## reaction Hf(MeCp)2(NH)* → Hf(MeCp)(NH)* + (MeCp)* on Hf/N-terminated HfN(100)
harmonic transition-state theory on RPBE//rev-vdW-DF2 results
lg(k_rev/s⁻¹) at 300 °C, site-normalised, unit coverages: 8.0

## reaction Si2H6* + Cl* → SiH3SiH2* + HCl* on Ni-terminated δ-Ni2Si(100) (axes b < a < c) precovered with 5.7 Cl per nm², in-plane cell area 1.05 nm²
harmonic transition-state theory on rev-vdW-DF2 results
remark: this method missed its lab check on clean surfaces' barriers; an adsorbed state may be short-lived; the layer rearranges into a higher form than its reference, and a lower one may exist; an adsorbate has partly split
lg(k_rev/s⁻¹) at 300 °C, site-normalised, unit coverages: 1.2

## reaction Ni(CH3CH(CH2)NC(CH3)NCH(CH3)CH3)(iPr-amd)* → Ni(iPr-amd)* + CH3CH(CH2)NC(CH3)NCH(CH3)CH3* on Ni/Si-terminated NiSi(010) (axes b < a < c), iPr-amd: N,N'-diisopropylacetamidinate
harmonic transition-state theory on rev-vdW-DF2 results
remark: this method missed its lab check on barriers; no saddle, as the path falls straight to the products
lg(k_rev/s⁻¹) at 300 °C, site-normalised, unit coverages: -3.7

## AlH(CH3)2* → AlH(CH3)* + CH3* step on a mixed Al/Co-terminated CoAl(110) slab carrying 6.6 co-adsorbed Cl per nm², in-plane cell area 0.91 nm²
harmonic transition-state theory on optB88-vdW//rev-vdW-DF2 results
remark: the same calculation in rev-vdW-DF2 missed its lab check on clean surfaces' barriers; a bond is so stretched that an adsorbate may be little more than its pieces; an adsorbed state may be short-lived; the barrier may be too high, as the path starts above the reactants' lowest state; further bonds break past the saddle
lg(k_rev/s⁻¹) at 300 °C, site-normalised, unit coverages: 7.3

## scission of surface-bound Mo(CH2CHCH2)(CO)2 into surface-bound Mo(CH2CHCH2)(CO) and CO on Mo(111)
harmonic transition-state theory on r²SCAN+rVV10//rev-vdW-DF2 results
remark: the same calculation in rev-vdW-DF2 missed its lab check on barriers; a lower minimum than the products' lies just after the saddle
lg(k_rev/s⁻¹) at 300 °C, site-normalised, unit coverages: 12.3

## the reaction Ru(cymene)(chd)* → Ru(cymene)* + chd* on Ru(10-11), chd: 1,3-cyclohexadiene, cymene: p-cymene
harmonic transition-state theory on RPBE//rev-vdW-DF2 results
remark: the path may rise further; only an estimate, as no saddle converged
lg(k_rev/s⁻¹) at 300 °C, site-normalised, unit coverages: -22.1
log10 γ at 300 °C, γ = reaction probability per gas-surface collision: -21.3

## the reaction SiH2I2* → SiH2I* + I* on Si-terminated TaSi2(10-12) precovered with 7.9 Br per nm², 1.53 nm² cell
harmonic transition-state theory on rev-vdW-DF2 results
remark: this method missed its lab check on clean surfaces' barriers; the surface itself rearranges; the layer rearranges into a higher form than its reference, and a lower one may exist; an adsorbed state may be short-lived; the layer has a lower arrangement that the search missed; may include a further rebuilding of the surface; only an estimate, as no saddle converged
lg(k_rev/s⁻¹) at 300 °C, site-normalised, unit coverages: -2.7

## decomposition of SiH2I2* to SiHI2* + H* on Ru/Si-terminated RuSi(110) in the CsCl structure type, preloaded with 7.2 Cl/nm², in-plane cell area 0.97 nm²
harmonic transition-state theory on RPBE//rev-vdW-DF2 results
remark: the layer rearranges into a higher form than its reference, and a lower one may exist; the surface itself rearranges
lg(k_rev/s⁻¹) at 300 °C, site-normalised, unit coverages: 6.0

## CH3CH2I(ads) → CH2CH2I(ads) + H(ads) on Rh(111) at a PF3 precoverage of 3.0 nm⁻², in-plane cell area 1.01 nm²
harmonic transition-state theory on RPBE//rev-vdW-DF2 results
remark: an adsorbed state may be short-lived; further bonds break past the saddle
lg(k_rev/s⁻¹) at 300 °C, site-normalised, unit coverages: 9.9

## oxygen transfer to the surface (HCO* → CH* + O*) on Si-terminated Mo3Si(110) with an initial Si adatom density of 17.7 nm⁻², in-plane cell area 1.35 nm²
harmonic transition-state theory on rev-vdW-DF2 results
remark: this method missed its lab check on clean surfaces' barriers; the surface itself rearranges; an adsorbed state may be short-lived; the search may have missed a lower arrangement of the layer
lg(k_rev/s⁻¹) at 300 °C, site-normalised, unit coverages: -5.9

## reaction Si3H8* → SiH3SiHSiH3* + H* on Si-terminated MnP-type RhSi(011) (axes b < a < c) precovered with 4.4 CH2CHCH2 per nm², in-plane cell area 1.58 nm²
harmonic transition-state theory on optB88-vdW//rev-vdW-DF2 results
remark: the same calculation in rev-vdW-DF2 missed its lab check on clean surfaces' barriers; the layer rearranges into a higher form than its reference, and a lower one may exist; a pose with a barely broken bond is lower; an adsorbed state may be short-lived; the saddle has no imaginary mode on a rigid slab; the barrier may be too low, as DFT didn't follow the whole path
lg(k_rev/s⁻¹) at 300 °C, site-normalised, unit coverages: 3.9

## the reaction SiH3Cl* → SiH3* + Cl* on Co/Si-terminated CoSi(100) precovered with 3.4 CO per nm², 1.17 nm² cell
harmonic transition-state theory on RPBE//rev-vdW-DF2 results
remark: the barrier may be too high, as the path starts above the reactants' lowest state
lg(k_rev/s⁻¹) at 300 °C, site-normalised, unit coverages: 7.3
log10 of the reactive sticking probability at 300 °C, assuming no blocking by the layer: -2.3

## loss of SiH3 from adsorbed Si3H8, giving SiH3SiH2* and SiH3*, on Si-terminated NbSi2(10-12) already carrying 3.9 N(CH3)2 per nm², in-plane cell area 1.53 nm²
harmonic transition-state theory on optB88-vdW//rev-vdW-DF2 results
remark: the same calculation in rev-vdW-DF2 missed its lab check on clean surfaces' barriers; the surface itself rearranges; the layer rearranges into a higher form than its reference, and a lower one may exist; an adsorbed state may be short-lived; only an estimate, as no saddle converged
lg(k_rev/s⁻¹) at 300 °C, site-normalised, unit coverages: -3.4

## *PF2 → *PF + *F on NiAl(100) (Al-terminated)
harmonic transition-state theory on optB88-vdW//rev-vdW-DF2 results
remark: the same calculation in rev-vdW-DF2 missed its lab check on barriers; further bonds break past the saddle
lg(k_rev/s⁻¹) at 300 °C, site-normalised, unit coverages: 3.6

## reaction Ti(N(CH3)2)2Cl2* + SiI3* → Ti(N(CH3)2)2Cl* + SiClI3* on Si-terminated C49-TiSi2(021) (axes a < c < b)
harmonic transition-state theory on optB88-vdW//rev-vdW-DF2 results
remark: the same calculation in rev-vdW-DF2 missed its lab check on barriers; further bonds break past the saddle
lg(k_rev/s⁻¹) at 300 °C, site-normalised, unit coverages: 13.1

## step Ir(cyclo-CCH2CH2CHCHCH2CH2CH)(EtCp)* → Ir(EtCp)* + cyclo-CCH2CH2CHCHCH2CH2CH* on Ir(100)
harmonic transition-state theory on r²SCAN+rVV10//rev-vdW-DF2 results
remark: the same calculation in rev-vdW-DF2 missed its lab check on barriers; the saddle has no imaginary mode on a rigid slab; the barrier may be too low, as DFT didn't follow the whole path
lg(k_rev/s⁻¹) at 300 °C, site-normalised, unit coverages: 0.8